Relaxed structures from a DFT study of CF3C(O)O adsorbed on Rh(100)

They can include metastable forms and reference structures, such as a clean host or a free molecule. Learned potentials proposed many of the starting structures, and made any amorphous part.

A slab (C2F3O2Rh80), relaxed in rev-vdW-DF2 with the first 48 atoms held:
87
Lattice="10.7803 0 0 0 10.7803 0 0 0 25" pbc="T T F"
Rh 0 0 6
Rh 2.695 0 6
Rh 5.39 0 6
Rh 8.085 0 6
Rh 0 2.695 6
Rh 2.695 2.695 6
Rh 5.39 2.695 6
Rh 8.085 2.695 6
Rh 0 5.39 6
Rh 2.695 5.39 6
Rh 5.39 5.39 6
Rh 8.085 5.39 6
Rh 0 8.085 6
Rh 2.695 8.085 6
Rh 5.39 8.085 6
Rh 8.085 8.085 6
Rh 1.347 1.347 7.906
Rh 4.043 1.347 7.906
Rh 6.738 1.347 7.906
Rh 9.433 1.347 7.906
Rh 1.347 4.043 7.906
Rh 4.043 4.043 7.906
Rh 6.738 4.043 7.906
Rh 9.433 4.043 7.906
Rh 1.347 6.738 7.906
Rh 4.043 6.738 7.906
Rh 6.738 6.738 7.906
Rh 9.433 6.738 7.906
Rh 1.347 9.433 7.906
Rh 4.043 9.433 7.906
Rh 6.738 9.433 7.906
Rh 9.433 9.433 7.906
Rh 0 0 9.811
Rh 2.695 0 9.811
Rh 5.39 0 9.811
Rh 8.085 0 9.811
Rh 0 2.695 9.811
Rh 2.695 2.695 9.811
Rh 5.39 2.695 9.811
Rh 8.085 2.695 9.811
Rh 0 5.39 9.811
Rh 2.695 5.39 9.811
Rh 5.39 5.39 9.811
Rh 8.085 5.39 9.811
Rh 0 8.085 9.811
Rh 2.695 8.085 9.811
Rh 5.39 8.085 9.811
Rh 8.085 8.085 9.811
Rh 1.35 1.345 11.726
Rh 4.043 1.35 11.726
Rh 6.735 1.345 11.726
Rh 9.433 1.345 11.726
Rh 1.35 4.045 11.726
Rh 4.043 4.041 11.726
Rh 6.735 4.045 11.726
Rh 9.433 4.045 11.727
Rh 1.337 6.746 11.743
Rh 4.043 6.736 11.726
Rh 6.748 6.746 11.742
Rh 1.337 9.425 11.743
Rh 4.043 9.435 11.726
Rh 6.748 9.425 11.742
Rh 9.433 6.745 11.754
Rh 9.433 9.426 11.754
Rh 0.006 0.021 13.55
Rh 8.079 0.021 13.549
Rh 0 2.695 13.549
Rh 8.086 2.695 13.549
Rh 8.079 5.37 13.55
Rh 2.711 8.085 13.548
Rh 5.374 8.085 13.548
Rh 2.7 0.005 13.554
Rh 5.385 0.005 13.554
Rh 2.694 2.695 13.554
Rh 5.392 2.695 13.554
Rh 0.006 5.369 13.55
Rh 2.7 5.386 13.554
Rh 5.385 5.386 13.554
Rh 0.046 8.085 13.636
Rh 8.039 8.085 13.635
O 8.292 8.091 15.709
O 10.566 8.095 15.708
C 9.429 8.096 16.253
C 9.458 8.092 17.806
F 10.03 6.949 18.246
F 8.227 8.178 18.33
F 10.189 9.133 18.257

A slab (C2F3O2Rh80), relaxed in rev-vdW-DF2 with the first 48 atoms held:
87
Lattice="10.7803 0 0 0 10.7803 0 0 0 25" pbc="T T F"
Rh 0 0 6
Rh 2.695 0 6
Rh 5.39 0 6
Rh 8.085 0 6
Rh 0 2.695 6
Rh 2.695 2.695 6
Rh 5.39 2.695 6
Rh 8.085 2.695 6
Rh 0 5.39 6
Rh 2.695 5.39 6
Rh 5.39 5.39 6
Rh 8.085 5.39 6
Rh 0 8.085 6
Rh 2.695 8.085 6
Rh 5.39 8.085 6
Rh 8.085 8.085 6
Rh 1.347 1.347 7.906
Rh 4.043 1.347 7.906
Rh 6.738 1.347 7.906
Rh 9.433 1.347 7.906
Rh 1.347 4.043 7.906
Rh 4.043 4.043 7.906
Rh 6.738 4.043 7.906
Rh 9.433 4.043 7.906
Rh 1.347 6.738 7.906
Rh 4.043 6.738 7.906
Rh 6.738 6.738 7.906
Rh 9.433 6.738 7.906
Rh 1.347 9.433 7.906
Rh 4.043 9.433 7.906
Rh 6.738 9.433 7.906
Rh 9.433 9.433 7.906
Rh 0 0 9.811
Rh 2.695 0 9.811
Rh 5.39 0 9.811
Rh 8.085 0 9.811
Rh 0 2.695 9.811
Rh 2.695 2.695 9.811
Rh 5.39 2.695 9.811
Rh 8.085 2.695 9.811
Rh 0 5.39 9.811
Rh 2.695 5.39 9.811
Rh 5.39 5.39 9.811
Rh 8.085 5.39 9.811
Rh 0 8.085 9.811
Rh 2.695 8.085 9.811
Rh 5.39 8.085 9.811
Rh 8.085 8.085 9.811
Rh 6.738 1.346 11.726
Rh 1.347 1.351 11.727
Rh 4.045 1.35 11.727
Rh 9.43 1.35 11.727
Rh 6.738 4.04 11.727
Rh 4.031 4.051 11.743
Rh 9.444 4.051 11.743
Rh 4.032 6.73 11.742
Rh 6.738 6.74 11.727
Rh 9.443 6.73 11.742
Rh 1.347 9.43 11.727
Rh 4.045 9.431 11.726
Rh 6.738 9.435 11.726
Rh 9.43 9.431 11.726
Rh 1.348 4.05 11.754
Rh 1.348 6.732 11.754
Rh 0 0 13.549
Rh 2.695 0 13.549
Rh 5.406 5.39 13.548
Rh 8.07 5.39 13.548
Rh 2.701 8.106 13.55
Rh 10.774 8.106 13.55
Rh 5.389 0 13.555
Rh 8.086 0 13.555
Rh 2.701 2.675 13.55
Rh 5.395 2.691 13.554
Rh 8.08 2.691 13.554
Rh 10.774 2.675 13.55
Rh 2.74 5.388 13.636
Rh 10.736 5.388 13.636
Rh 5.395 8.09 13.554
Rh 8.08 8.09 13.554
O 0.211 5.431 15.708
O 2.485 5.432 15.71
C 1.348 5.453 16.253
C 1.339 5.58 17.799
F 1.226 6.891 18.124
F 0.298 4.921 18.337
F 2.472 5.107 18.342

A slab (C2F3O2Rh80), relaxed in rev-vdW-DF2 with the first 48 atoms held:
87
Lattice="10.7803 0 0 0 10.7803 0 0 0 25" pbc="T T F"
Rh 0 0 6
Rh 2.695 0 6
Rh 5.39 0 6
Rh 8.085 0 6
Rh 0 2.695 6
Rh 2.695 2.695 6
Rh 5.39 2.695 6
Rh 8.085 2.695 6
Rh 0 5.39 6
Rh 2.695 5.39 6
Rh 5.39 5.39 6
Rh 8.085 5.39 6
Rh 0 8.085 6
Rh 2.695 8.085 6
Rh 5.39 8.085 6
Rh 8.085 8.085 6
Rh 1.347 1.347 7.906
Rh 4.043 1.347 7.906
Rh 6.738 1.347 7.906
Rh 9.433 1.347 7.906
Rh 1.347 4.043 7.906
Rh 4.043 4.043 7.906
Rh 6.738 4.043 7.906
Rh 9.433 4.043 7.906
Rh 1.347 6.738 7.906
Rh 4.043 6.738 7.906
Rh 6.738 6.738 7.906
Rh 9.433 6.738 7.906
Rh 1.347 9.433 7.906
Rh 4.043 9.433 7.906
Rh 6.738 9.433 7.906
Rh 9.433 9.433 7.906
Rh 0 0 9.811
Rh 2.695 0 9.811
Rh 5.39 0 9.811
Rh 8.085 0 9.811
Rh 0 2.695 9.811
Rh 2.695 2.695 9.811
Rh 5.39 2.695 9.811
Rh 8.085 2.695 9.811
Rh 0 5.39 9.811
Rh 2.695 5.39 9.811
Rh 5.39 5.39 9.811
Rh 8.085 5.39 9.811
Rh 0 8.085 9.811
Rh 2.695 8.085 9.811
Rh 5.39 8.085 9.811
Rh 8.085 8.085 9.811
Rh 6.735 1.347 11.727
Rh 9.435 1.347 11.727
Rh 1.356 4.032 11.743
Rh 4.034 4.032 11.743
Rh 6.735 4.045 11.726
Rh 9.435 4.045 11.726
Rh 1.345 6.738 11.727
Rh 4.045 6.738 11.726
Rh 6.74 6.738 11.726
Rh 9.431 6.738 11.726
Rh 1.356 9.443 11.743
Rh 4.034 9.444 11.743
Rh 6.735 9.43 11.726
Rh 9.435 9.43 11.726
Rh 1.354 1.347 11.754
Rh 4.036 1.347 11.754
Rh 8.085 0 13.549
Rh 8.085 2.695 13.549
Rh 10.759 2.701 13.55
Rh 2.695 5.406 13.548
Rh 2.695 8.069 13.548
Rh 5.411 10.774 13.55
Rh 10.759 10.774 13.549
Rh 2.695 2.741 13.636
Rh 5.411 2.701 13.55
Rh 5.395 5.395 13.554
Rh 8.085 5.389 13.554
Rh 10.776 5.395 13.554
Rh 5.395 8.08 13.554
Rh 8.085 8.086 13.554
Rh 10.776 8.08 13.554
Rh 2.695 10.735 13.636
O 2.693 0.21 15.708
O 2.693 2.484 15.709
C 2.695 1.347 16.253
C 2.762 1.346 17.805
F 4.063 1.345 18.184
F 2.17 0.256 18.32
F 2.173 2.437 18.321

A slab (C2F3O2Rh80), relaxed in rev-vdW-DF2 with the first 48 atoms held:
87
Lattice="10.7803 0 0 0 10.7803 0 0 0 25" pbc="T T F"
Rh 0 0 6
Rh 2.695 0 6
Rh 5.39 0 6
Rh 8.085 0 6
Rh 0 2.695 6
Rh 2.695 2.695 6
Rh 5.39 2.695 6
Rh 8.085 2.695 6
Rh 0 5.39 6
Rh 2.695 5.39 6
Rh 5.39 5.39 6
Rh 8.085 5.39 6
Rh 0 8.085 6
Rh 2.695 8.085 6
Rh 5.39 8.085 6
Rh 8.085 8.085 6
Rh 1.347 1.347 7.906
Rh 4.043 1.347 7.906
Rh 6.738 1.347 7.906
Rh 9.433 1.347 7.906
Rh 1.347 4.043 7.906
Rh 4.043 4.043 7.906
Rh 6.738 4.043 7.906
Rh 9.433 4.043 7.906
Rh 1.347 6.738 7.906
Rh 4.043 6.738 7.906
Rh 6.738 6.738 7.906
Rh 9.433 6.738 7.906
Rh 1.347 9.433 7.906
Rh 4.043 9.433 7.906
Rh 6.738 9.433 7.906
Rh 9.433 9.433 7.906
Rh 0 0 9.811
Rh 2.695 0 9.811
Rh 5.39 0 9.811
Rh 8.085 0 9.811
Rh 0 2.695 9.811
Rh 2.695 2.695 9.811
Rh 5.39 2.695 9.811
Rh 8.085 2.695 9.811
Rh 0 5.39 9.811
Rh 2.695 5.39 9.811
Rh 5.39 5.39 9.811
Rh 8.085 5.39 9.811
Rh 0 8.085 9.811
Rh 2.695 8.085 9.811
Rh 5.39 8.085 9.811
Rh 8.085 8.085 9.811
Rh 1.351 1.349 11.722
Rh 4.043 1.348 11.724
Rh 9.433 1.346 11.719
Rh 6.734 1.35 11.722
Rh 4.043 4.036 11.718
Rh 1.334 4.057 11.739
Rh 6.753 4.058 11.741
Rh 9.433 4.051 11.734
Rh 1.353 6.737 11.735
Rh 4.043 6.738 11.723
Rh 6.732 6.737 11.734
Rh 1.333 9.424 11.741
Rh 4.042 9.439 11.721
Rh 6.752 9.425 11.74
Rh 9.433 9.419 11.744
Rh 9.433 6.735 11.759
Rh 0.004 2.675 13.55
Rh 2.714 5.383 13.545
Rh 5.373 5.385 13.545
Rh 2.716 8.091 13.544
Rh 5.37 8.091 13.544
Rh 0.003 0.034 13.552
Rh 2.698 0.005 13.553
Rh 5.387 0.005 13.553
Rh 8.081 0.035 13.552
Rh 2.699 2.691 13.553
Rh 5.387 2.692 13.553
Rh 8.082 2.676 13.55
Rh 0.033 5.309 13.609
Rh 8.054 5.314 13.609
Rh 0.037 8.167 13.631
Rh 8.045 8.169 13.624
O 8.293 6.731 15.241
O 10.602 6.718 15.244
C 9.451 7.271 15.515
C 9.453 8.233 16.727
F 8.366 9.026 16.735
F 10.552 9.008 16.749
F 9.44 7.493 17.861

A slab (C2F3O2Rh80), relaxed in rev-vdW-DF2 with the first 48 atoms held:
87
Lattice="10.7803 0 0 0 10.7803 0 0 0 25" pbc="T T F"
Rh 0 0 6
Rh 2.695 0 6
Rh 5.39 0 6
Rh 8.085 0 6
Rh 0 2.695 6
Rh 2.695 2.695 6
Rh 5.39 2.695 6
Rh 8.085 2.695 6
Rh 0 5.39 6
Rh 2.695 5.39 6
Rh 5.39 5.39 6
Rh 8.085 5.39 6
Rh 0 8.085 6
Rh 2.695 8.085 6
Rh 5.39 8.085 6
Rh 8.085 8.085 6
Rh 1.347 1.347 7.906
Rh 4.043 1.347 7.906
Rh 6.738 1.347 7.906
Rh 9.433 1.347 7.906
Rh 1.347 4.043 7.906
Rh 4.043 4.043 7.906
Rh 6.738 4.043 7.906
Rh 9.433 4.043 7.906
Rh 1.347 6.738 7.906
Rh 4.043 6.738 7.906
Rh 6.738 6.738 7.906
Rh 9.433 6.738 7.906
Rh 1.347 9.433 7.906
Rh 4.043 9.433 7.906
Rh 6.738 9.433 7.906
Rh 9.433 9.433 7.906
Rh 0 0 9.811
Rh 2.695 0 9.811
Rh 5.39 0 9.811
Rh 8.085 0 9.811
Rh 0 2.695 9.811
Rh 2.695 2.695 9.811
Rh 5.39 2.695 9.811
Rh 8.085 2.695 9.811
Rh 0 5.39 9.811
Rh 2.695 5.39 9.811
Rh 5.39 5.39 9.811
Rh 8.085 5.39 9.811
Rh 0 8.085 9.811
Rh 2.695 8.085 9.811
Rh 5.39 8.085 9.811
Rh 8.085 8.085 9.811
Rh 4.043 1.341 11.721
Rh 1.333 1.355 11.74
Rh 6.752 1.356 11.741
Rh 9.433 1.36 11.743
Rh 1.353 4.043 11.734
Rh 4.043 4.042 11.723
Rh 6.732 4.043 11.734
Rh 1.333 6.723 11.74
Rh 4.042 6.744 11.719
Rh 6.752 6.723 11.74
Rh 9.433 6.729 11.733
Rh 1.352 9.43 11.722
Rh 4.043 9.432 11.724
Rh 6.734 9.431 11.722
Rh 9.433 9.434 11.719
Rh 9.433 4.045 11.758
Rh 2.715 2.689 13.544
Rh 5.37 2.689 13.544
Rh 2.713 5.396 13.545
Rh 5.372 5.396 13.545
Rh 0.004 8.104 13.55
Rh 8.081 8.105 13.55
Rh 0.037 2.612 13.627
Rh 8.047 2.611 13.627
Rh 0.032 5.468 13.61
Rh 8.053 5.468 13.609
Rh 2.699 8.088 13.553
Rh 5.387 8.088 13.553
Rh 0.004 10.745 13.552
Rh 8.082 10.745 13.552
Rh 2.698 10.775 13.553
Rh 5.387 10.775 13.553
O 8.276 4.052 15.239
O 10.585 4.051 15.24
C 9.43 3.5 15.508
F 10.519 1.747 16.728
F 8.332 1.756 16.733
C 9.429 2.536 16.717
F 9.435 3.273 17.853
